DFT results

## Ga5C4 [P-1]
r²SCAN results
formation energy: 0.08 eV per atom

## ReN2 [C2/m]
r²SCAN results
volume: 9.1 Å³ per atom